Computed values

SrGaAlS4 (space group P4/nbm, tetragonal) was studied in PET-OMat-S (machine-learned potential), where its volume equals 24.3 Å³ per atom. Within HSE06, Nb3MoAl2B2 (space group P3m1) is found to have a volume of 14.7 Å³ per atom.